DFT results

[hybrid DFT (HSE06)] C [Fd-3m], Ni on C's site, charge -2, spin 1, about C3v symmetry, nucleus: C with 4 C at 1.48 to 1.55 Å, 2.63 Å from the atom with the most spin, mean of 3 alike: isotropic ¹³C hyperfine coupling a = -6.09 MHz, axial ¹³C hyperfine coupling b (A∥ = a + 2b) = 0.68 MHz, net spin on the atom (in its Voronoi cell) = -0.004 electrons, net s spin on the atom (in its PAW sphere) = -0.002 electrons, net p spin on the atom (in its PAW sphere) = -0.006 electrons